Simulation summary

Q: What does PBE give for SiO2 (space group I4_1/amd)?
A: The energy difference ΔE with respect to the C2/c phase is 202.1 meV atom⁻¹.